Simulation summary

Calculations on Sr$_2$Rh$_2$O$_7$ (Fd-3m, no. 227) with r²SCAN yield a nearest neighbours (Rh–O) of 1.98 Å and a nearest neighbours (Sr–O) of 2.26 Å. With r²SCAN+rVV10, we obtain for K$_3$Cr$_2$P$_3$S$_{12}$ (P2$_1$/c, no. 14) a nearest neighbours (P–S) of 1.97 Å, a nearest neighbours (Cr–S) of 2.38 Å and a nearest neighbours (K–S) of 3.10 Å. With r²SCAN, we obtain for YTaGe (P4/nmm, no. 129) a nearest neighbours (Ta–Ge) of 2.77 Å and a nearest neighbours (Y–Ge) of 2.96 Å. Calculations on Cs$_3$IrF$_6$ (C2/m, no. 12) with r²SCAN yield a nearest neighbours (Ir–F) of 2.02 Å and a nearest neighbours (Cs–F) of 2.83 Å. With r²SCAN, we obtain for Ta2NiRh2 (Cmc21) a nearest neighbours (Ta–Rh) of 2.56 Å and a nearest neighbours (Ta–Ni) of 2.59 Å. Calculations on V$_2$NiPd (P4/mmm, no. 123) with r²SCAN yield a nearest neighbours (Ni–Pd) of 2.59 Å and a nearest neighbours (V–V) of 2.59 Å. With r²SCAN, we obtain for Ba$_3$CoC$_4$ (C2/m, no. 12) a nearest neighbours (C–C) of 1.30 Å, a nearest neighbours (Co–C) of 1.82 Å and a nearest neighbours (Ba–C) of 2.91 Å. With r²SCAN+rVV10, we obtain for C₅H₉ErN₂O₈ (C222₁, #20) a nearest neighbours (N–H) of 1.02 Å, a nearest neighbours (H–C) of 1.09 Å, a nearest neighbours (C–O) of 1.25 Å and a nearest neighbours (Er–O) of 2.25 Å. With r²SCAN+rVV10, we obtain for YIn2SnSe4 (P2/m) a nearest neighbours (Y–Se) of 2.85 Å, a nearest neighbours (In–Se) of 2.97 Å and a nearest neighbours (Sn–Se) of 3.01 Å. Calculations on Ag2Cr2RhS6 (C2/m) with r²SCAN yield a nearest neighbours (Cr–S) of 2.34 Å, a nearest neighbours (Rh–S) of 2.35 Å and a nearest neighbours (Ag–S) of 2.36 Å. Calculations on MnGe (P6/mmm, no. 191) with r²SCAN yield a nearest neighbours (Mn–Ge) of 2.52 Å. With r²SCAN, we obtain for YScAu4Zn2 (R-3m) a nearest neighbours (Au–Zn) of 2.75 Å, a nearest neighbours (Sc–Au) of 2.76 Å and a nearest neighbours (Y–Au) of 2.97 Å. With r²SCAN, we obtain for V3Fe2Ru2 (R-3m) a nearest neighbours (V–V) of 2.52 Å, a nearest neighbours (V–Fe) of 2.54 Å and a nearest neighbours (V–Ru) of 2.55 Å. With r²SCAN, we obtain for LaCuAuIn (F-43m) a nearest neighbours (Cu–In) of 3.05 Å and a nearest neighbours (La–Au) of 3.05 Å. With r²SCAN, we obtain for CaNi4As2 (R-3m) a nearest neighbours (Ni–As) of 2.34 Å and a nearest neighbours (Ca–As) of 2.99 Å. Calculations on DyPdBi (F-43m, no. 216) with r²SCAN yield a nearest neighbours (Dy–Pd) of 2.89 Å and a nearest neighbours (Pd–Bi) of 2.89 Å. Calculations on Br3 Cl3 Gd1 K3 (R3, #146) with r²SCAN+rVV10 yield a nearest neighbours (Gd–Cl) of 2.67 Å, a nearest neighbours (Gd–Br) of 2.82 Å and a nearest neighbours (K–Cl) of 3.04 Å. Calculations on Ag$_3$Bi$_3$InS$_8$ (R-3m, no. 166) with r²SCAN yield a nearest neighbours (In–S) of 2.65 Å, a nearest neighbours (Ag–S) of 2.73 Å and a nearest neighbours (Bi–S) of 2.81 Å. Calculations on KGaSb (Pmmn, no. 59) with r²SCAN+rVV10 yield a nearest neighbours (Ga–Sb) of 2.84 Å and a nearest neighbours (K–Ga) of 3.46 Å. With r²SCAN, we obtain for Ca2La2Ru (P4/mmm) a nearest neighbours (La–Ru) of 2.73 Å, a nearest neighbours (Ca–Ru) of 3.00 Å and a nearest neighbours (Ca–Ca) of 3.86 Å. Calculations on Cr$_2$MoSiO$_6$ (P1, no. 1) with r²SCAN+U yield a nearest neighbours (Si–O) of 1.73 Å, a nearest neighbours (Cr–O) of 1.93 Å and a nearest neighbours (Mo–O) of 2.08 Å. With r²SCAN+U, we obtain for Ag2PbNpBr8 (P-1) a nearest neighbours (Ag–Br) of 2.63 Å, a nearest neighbours (Np–Br) of 2.75 Å and a nearest neighbours (Pb–Br) of 2.99 Å. With r²SCAN+rVV10, we obtain for Cs$_2$IBr$_7$ (I4/mmm, no. 139) a nearest neighbours (Br–Br) of 2.55 Å, a nearest neighbours (I–Br) of 2.69 Å and a nearest neighbours (Cs–Br) of 4.16 Å. With r²SCAN+rVV10, we obtain for BaMgAgSb2 (I-4m2) a nearest neighbours (Ag–Sb) of 2.85 Å, a nearest neighbours (Mg–Sb) of 2.85 Å and a nearest neighbours (Ba–Sb) of 3.65 Å. Calculations on NbSiSb (P4/nmm, no. 129) with r²SCAN yield a nearest neighbours (Si–Si) of 2.58 Å, a nearest neighbours (Nb–Si) of 2.68 Å and a nearest neighbours (Nb–Sb) of 2.84 Å. With r²SCAN, we obtain for Mg5ZnGa (P4/mmm) a nearest neighbours (Mg–Zn) of 2.74 Å, a nearest neighbours (Mg–Ga) of 3.06 Å and a nearest neighbours (Mg–Mg) of 3.06 Å. Calculations on Pr$_2$Sm$_2$O$_4$Se$_3$ (Amm2, no. 38) with r²SCAN yield a nearest neighbours (Sm–O) of 2.27 Å, a nearest neighbours (Pr–O) of 2.38 Å and a nearest neighbours (Se–Se) of 2.46 Å. Calculations on NbNi$_9$Sb$_2$ (P4/mmm, no. 123) with r²SCAN yield a nearest neighbours (Nb–Ni) of 2.55 Å, a nearest neighbours (Ni–Ni) of 2.55 Å and a nearest neighbours (Ni–Sb) of 2.60 Å. With r²SCAN+U, we obtain for Na3Sr2UO6 (C2/m) a nearest neighbours (U–O) of 2.17 Å, a nearest neighbours (Na–O) of 2.43 Å and a nearest neighbours (Sr–O) of 2.50 Å. Calculations on Ca$_3$LaY$_2$Te$_6$ (C2/m, no. 12) with r²SCAN+rVV10 yield a nearest neighbours (Ca–Te) of 3.09 Å, a nearest neighbours (Y–Te) of 3.11 Å and a nearest neighbours (La–Te) of 3.20 Å. With r²SCAN+rVV10, we obtain for C$_{14}$H$_{16}$MnN$_2$O$_6$ (P2$_1$/c, no. 14) a nearest neighbours (H–O) of 0.98 Å, a nearest neighbours (H–C) of 1.08 Å, a nearest neighbours (C–O) of 1.26 Å, a nearest neighbours (N–C) of 1.33 Å, a nearest neighbours (C–C) of 1.39 Å and a nearest neighbours (Mn–O) of 2.15 Å. With r²SCAN+U+rVV10, we obtain for K$_2$MnBr$_2$Cl$_2$ (Immm, no. 71) a nearest neighbours (Mn–Cl) of 2.45 Å, a nearest neighbours (Mn–Br) of 2.76 Å and a nearest neighbours (K–Cl) of 3.01 Å.